Computed values

amorphous SiO2 with 4.1 OH per nm², band of the antisymmetric Si-C stretch of CH3 bonded to Si (mixed with the skeletal bend at Si bonded to two C, Cl and O; rock of CH3 bonded to Si; one mode per cell) at the reacting site after the step O-H* + SiMe3Cl → O-SiMe2Cl* + CH4, 1.5 nm² cell | rev-vdW-DF2 (remark: such values missed their lab check in r2SCAN+rVV10; one small patch, and a learned potential made the glass; the product may have lower forms) | ν̃_harm 795 cm^-1
Si, (Cᵢ + Sn_{Si}) complex, charge +1, Cs symmetry, local vibrational mode: the highest of 2 | HSE06 at r²SCAN's lattice | harmonic vibrational frequency (64-site supercell, single k-point) 991 cm^-1
β-N₄Si₃, point defect B_{Si}, charge -1, Cs symmetry, local vibrational mode: the 2nd highest of 3, mostly of atoms other than the defect's B, in a phonon gap | r2SCAN (remark: its lab check passed, but had no case like this) | ν_harm 786 cm^-1